Calculated properties

formula  symmetry  case  functional  valence band maximum below the vacuum level [eV]
InAlSb2  P3m1  (11-20) surface, 6.7 Å film  PBEsol  5.0